Calculated properties

| Crystal | Symmetry | System | Functional | Remark | Result |
|---|---|---|---|---|---|
| β-Si3N4(0001) with 6.0 NH2 and 6.0 NH per nm² | - | band of the symmetric C-H stretch of CH2 bonded to C and N (mixed with the symmetric C-H stretch of CH3 bonded to N; one mode per cell) at the reacting site before the step N-Hf(NH2)(NEtMe)2* + NH3 → N-Hf(NH2)2(NEtMe)* + HNEtMe (earlier: Hf(NEtMe)4 binds at N-H and loses NEtMe as HNEtMe, then NH3 replaces the grafted group's NEtMe with NH2, releasing HNEtMe), 1.5 nm² cell | rev-vdW-DF2 | such values missed their lab check in r2SCAN+rVV10 | harmonic wavenumber 2807 cm-1 |
| bare Cu(110) | - | ordered monolayer of the carboxylic acid C5H10O2 (R-COOH → RCOO* + ½ H2, R = butyl), 3.72 molecules per nm², 1 per cell | rev-vdW-DF2 | this kind of calculation missed its lab check | monolayer thickness (from the uncoated surface's top atom to the molecules', not counting H) 6.0 Å |
| uncovered (0001) face of ruthenium | - | band of the bend of SiH bonded to three Ru (mixed with the antisymmetric stretch of H bonded to Ru and Si; the lower in wavenumber of 2 such; 2 modes per cell) at the reacting site before the step SiH3* → SiH2* + H* (earlier: SiH4 dissociates at its bond to H), 1.0 nm² per periodic cell | r2SCAN+rVV10 | not checked against measurements; other bonds also changed, which the equation doesn't show | infrared intensity (per cell, field normal to the surface) 0.1 km/mol |
| cubic yttrium oxide | No. 206 | Ge replacing Y, charge 0, spin 1/2, on the Y site with 6 O at a mean 2.28 Å, about C3 symmetry, nucleus: O with 3 Y at 2.17 to 2.23 Å, 2.62 Å from the atom with the most spin, mean of 3 alike | DFT-HSE06 | this charge is never the stable one | principal ¹⁷O hyperfine value (smallest in size) -29.8 MHz; principal ¹⁷O hyperfine value (middle in size) -29.8 MHz; principal ¹⁷O hyperfine value (largest in size) -55.3 MHz; core-polarization part of the isotropic ¹⁷O hyperfine coupling 6.53 MHz |
| beta-Ga2O3 | C2/m | Ir on Ga's site, charge +2, spin 1, on the Ga site with 6 O at a mean 2.00 Å, about Cs symmetry, nucleus: O with 1 Ir at 1.91 Å and 2 Ga at 1.92 Å, 1.91 Å from the atom with the most spin | DFT-HSE06 | - | net p spin on the atom (in its PAW sphere) 0.155 electrons |
| adsorbed SiH4 on Si-terminated NiSi2(111) carrying 15.6 pre-adsorbed Ni per nm² | - | slab cell with a surface area of 1.15 nm² | rev-vdW-DF2 | - | shortest bond from adsorbate Si to surface Ni 2.40 Å; shortest bond from adsorbate H to surface Ni 1.54 Å; longest Si-H bond length within the adsorbate 1.76 Å |
| monoclinic zirconia | No. 14 | C replacing O paired with Mg replacing Zr, charge -1, spin 1/2, on the O site with 3 Zr at a mean 2.09 Å, about C1 symmetry, nucleus: O with 1 C at 1.40 Å, 1 Mg at 2.05 Å and 2 Zr at 2.12 to 2.53 Å, 1.4 Å from the atom with the most spin | r2SCAN on HSE06 geometries | this charge is never the stable one | quadrupole coupling eQVzz/h of ¹⁷O -6.33 MHz; net spin on the atom (in its Voronoi cell) 0.130 electrons |
| GaAl3P4 | P-43m | Au on Al's site, an ordered alloy | DD-RSH-CAM | - | emission width at 300 K (electron capture at charge 0) 0.24 eV |
| hexagonal lanthanum oxide | No. 164 | vanadium replacing La, total magnetic moment 2 μB for q = 0 and 3 μB for q = -1 | HSE06 + one-dimensional multiphonon theory | one vibration describes it poorly; from an extrapolated curve; other routes probably dominate; such values missed their lab check badly, and real capture can be far faster | direct multiphonon capture cross-section at 300 K (electron capture at charge 0) 1.8e-18 cm²; direct multiphonon capture cross-section at 150 K (electron capture at charge 0) 7.8e-19 cm²; direct multiphonon capture cross-section at 450 K (electron capture at charge 0) 2.9e-18 cm²; direct multiphonon capture coefficient at 300 K (electron capture at charge 0) 2e-11 cm³/s; activation energy of the capture cross-section near 300 K (electron capture at charge 0) 0.04 eV |
| monoclinic (P21/c) HfO2 with V on 12.5% of cation sites and N on 6.25% of anion sites | - | fully relaxed, single Hf28V4O60N4 SQS | DFT-HSE06 | not checked against measurements | mean optical permittivity 4.56 |
| Si2N2O | Cmc21 | N on O's site next to N on O's site, charge +1, spin 1/2, about Cs symmetry, nucleus: N with 1 N at 1.37 Å and 2 Si at 1.84 Å, part of the defect, 1.37 Å from the atom with the most spin | PBEsol on HSE06 geometries | - | isotropic ¹⁴N hyperfine coupling a 9.60 MHz; axial ¹⁴N hyperfine coupling b (A∥ = a + 2b) 19.4 MHz; quadrupole coupling eQVzz/h of ¹⁴N 3.64 MHz; net spin on the atom (in its Voronoi cell) 0.378 electrons |
| Al(CH3)2* + CuI* → Al(CH3)2I* + Cu* over the Al/Cu-terminated (101) face of theta-CuAl2 | - | - | harmonic transition-state theory on optB88-vdW//rev-vdW-DF2 | the same calculation in rev-vdW-DF2 missed its lab check on barriers | log10 of the forward rate constant in s⁻¹ (200 °C, per site at unit coverages) 8.7; log10 of the forward rate constant in s⁻¹ (300 °C, per site at unit coverages) 9.1; log10 of the forward rate constant in s⁻¹ (400 °C, per site at unit coverages) 9.3 |